Task: estimate the DFT-LDA result for Zn<sub>3</sub>SeTe<sub>2</sub> (P3m1, no. 156).
Answer: E<sub>f</sub> -0.5 eV/atom

Q: What does WC give for IrCu<sub>6</sub>Al intermetallic (R-3m, no. 166) (remark: doubtful: it includes the strain energy of another functional's geometry)?
A: The E<sub>f</sub> is 0.0 eV/atom.

Q: What does SevenNet-0 (machine-learned potential) give for Pb<sub>8</sub>S<sub>3</sub>Se<sub>3</sub>Te<sub>2</sub> (Pm, no. 6) (remark: doubtful: it includes the strain energy of another functional's geometry)?
A: The E<sub>f</sub> is -0.5 eV/atom.

Task: estimate the PET-OMAD-S (machine-learned potential) result for the gallium aluminum nitride Ga<sub>2</sub>AlN<sub>3</sub> (P3m1, no. 156) (P3m1 ordering, 17% unlike pairs).
Answer: E<sub>f</sub> -0.9 eV/atom